Simulation summary

## NiRhZn4 (C2/m)
r2SCAN results
nearest-neighbour bond length d(Ni–Zn): 2.56 Å
nearest-neighbour bond length d(Rh–Zn): 2.60 Å

## BaGdAuSe2S (Cmcm)
r2SCAN+rVV10 results
a-axis hole effective mass: 0.29 mₑ
hole effective mass along the b axis: 1.0 mₑ
c-axis hole mass mh,c: 1.3 mₑ

## Ta5Ge3B (P63/mcm)
r2SCAN results
mean atoms-in-molecules (AIM) charge on Ta: 1.02 e
mean atoms-in-molecules (AIM) charge on Ge: -1.21 e
mean atoms-in-molecules (AIM) charge on B: -1.48 e

## CsRb4CuSb2 (R-3m)
HSE06 results
calculated bandgap: 1.52 eV

## Sr2Cu(SeO3)2Cl2 (P21/c)
r2SCAN+U results
magnitude of the Cu quadrupole coupling constant: 98.4 MHz
frequency of the uppermost Cu NQR line: 49.2 MHz
Vzz at the Se nucleus: -35.5 ×10²¹ V/m²
Se-site field-gradient asymmetry parameter: 0.16
Vzz at the Cl nucleus: -4.41 ×10²¹ V/m²
Cl-site field-gradient asymmetry parameter: 0.78

## Zr3RhPtAuZn3 (P-6)
r2SCAN results
imaginary part of the interband dielectric function at 0.5 eV: 111
imaginary part of the interband dielectric function at 0.75 eV: 40
imaginary part of the interband dielectric function at 1 eV: 26
imaginary part of the interband dielectric function at 1.25 eV: 20
imaginary part of the interband dielectric function at 1.5 eV: 20
imaginary part of the interband dielectric function at 2 eV: 28

## Sc6TiIn5 (Cmmm)
r2SCAN results
remark: metallic, and in good metals electrons carry most of the heat
B/G: 2.05
speed of sound (longitudinal): 4.70 km s⁻¹
vt: 2.55 km s⁻¹
average speed of sound: 2.85 km s⁻¹
Debye temperature (ΘD): 302 K
minimum lattice thermal conductivity: 0.69 W/mK

## EuCoGe3 (I4mm)
r2SCAN results
Vzz at the Eu nucleus: 2.01 ×10²¹ V/m²
Eu-site field-gradient asymmetry parameter: 0.09
magnitude of the Eu quadrupole coupling constant: 43.8 MHz
frequency of the uppermost Eu NQR line: 13.1 MHz
Vzz at the Co nucleus: -1.41 ×10²¹ V/m²
Co-site field-gradient asymmetry parameter: 0.08